Calculated properties

crystal  space group  case  method  result
Ba2Zr2TiO8  Cm, #8  -  hybrid DFT (HSE06)  calculated bandgap energy 4.17 eV
GeNbSe  C2/m, #12  -  r2SCAN+rVV10  shear modulus G 74 GPa; elastic modulus (E) 184 GPa
RbLaZnTe3  Cmcm, #63  Li replacing Zn  the study of a defect (r2SCAN, along one configuration coordinate)  Huang-Rhys factor of the defect 41.3
Ti8Pt8InSi7  F-43m, #216  -  DFT-PBEsol  shear modulus G 59 GPa; elastic modulus (E) 158 GPa
Cs3Mg3CH3Br8  Ama2, #40  -  r2SCAN+rVV10  cell volume per atom 26.2 Å³ per atom
Sr4MnTi3O12  Im-3m  (411) surface  r2SCAN+U  γ_surf 1.26 J m-2
Rb5Ba3WSb3O16  P1, #1  -  DFT (r2SCAN)  cell volume per atom 19.6 Å³ per atom
Li2CdGeSe4  Pmn21  -  r2SCAN+rVV10  total magnetic moment per atom 0.00 μB/atom
ordered K0.5Na0.5GaO2  P2221, #17  Zn replacing Ga  derived from HSE06, and from the study of a defect (r2SCAN, against HSE06's band edges, with one trapped carrier's self-interaction removed)  energy separation between the dopant's acceptor level and the closer band edge 2.18 eV
W2GeSi3  P4/nmm  -  DFT (r2SCAN)  total magnetic moment per atom 0.00 μB/atom
(010)-oriented LiSn2O3(OH)3 surface  Pmn21, #31  -  r2SCAN+rVV10  γ_surf 1.09 J m-2
CuZn2GaTe4  I-42m, #121  -  r2SCAN+rVV10  calculated density 5.83 g/cc; decomposition energy ΔEd (compound minus competing phases) 5 meV atom⁻¹; E_coh 2.97 eV per atom
NaWO3  P4/mbm  (110) surface  DFT (r2SCAN)  γ_surf 1.22 J m-2
YTiNbO6  P21/c, #14  -  DFT (r2SCAN)  calculated bandgap energy 3.77 eV
Nb2IF4  Im-3m  -  r2SCAN+rVV10  calculated density 4.27 g/cc; decomposition energy ΔEd (compound minus competing phases) 63 meV atom⁻¹; E_coh 5.15 eV per atom
Nb4WSiB2  I4/mcm  (103) surface  DFT (r2SCAN)  γ_surf 3.15 J m-2
Cd29In2Se24S8  P-42m  -  r2SCAN+rVV10  calculated density 5.39 g/cc; E_coh 2.84 eV per atom
CuHgBe2InTe5  P1  -  hybrid DFT (HSE06)  cell volume per atom 27.7 Å³ per atom
Ti6Ru6OsAl  R-3, #148  -  DFT (r2SCAN)  total magnetic moment per atom 0.00 μB/atom
Te4S5  C2  interstitial H  the study of a defect (r2SCAN+rVV10, against HSE06's band edges)  defect formation energy E_f (EF at midgap, most favorable chemical potentials) 1.21 eV
ordered In0.5Al0.5Cl2  Pnna, #52  -  hybrid DFT (HSE06)  total magnetic moment per atom 0.00 μB/atom
LaOs2B2  P6222  (10-11) surface  r2SCAN+rVV10  γ_surf 1.98 J m-2
PbSbTeSeI  R-3m, #166  -  r2SCAN+rVV10  calculated bandgap energy 0.66 eV
Sr3As8Te3  Pmn21, #31  -  r2SCAN+rVV10  cell volume per atom 29.2 Å³ per atom